DFT-r2SCAN predicts that ZrO2 in Pca2_1 (polar orthorhombic, shortest axis b and longest a, tensile loading along [001] with the other five stress components relaxed) has a d_min(Zr–O) at peak stress (neighbor pairs of the unstrained lattice) of 2.02 angstrom, a maximum Zr–O bond length at peak stress (bonds as defined in the unstrained crystal) of 2.37 angstrom, a shortest O–O bond length at peak stress among bonds present in the unstrained crystal of 2.76 angstrom and a length of the longest original O–O bond at the stress maximum of 2.76 angstrom.